crystal	symmetry	system	theory	result
Ca2VO4	I4/mmm	-	r2SCAN	energy of formation -3.06 eV/atom
FeRuGa6	Pmn21	-	PET-OMat-S+D3(BJ) (machine-learned potential)	volume 16.6 Å³/atom
CaGe2O5	P-1	(100) biaxial strain, ε = +2%	PET-OMat-S (machine-learned potential)	energy relative to the unstrained cell 7.571 meV/atom; mean in-plane stress, positive in tension 4.995 GPa
SrZnPtO4	P2/m	-	r2SCAN	highest zone-centre vibration of the computed cell 555.8 cm⁻¹; energy of mixing from Zn2PtO4 and Sr2PtO4 in the Cmmm structure -32.51 meV/atom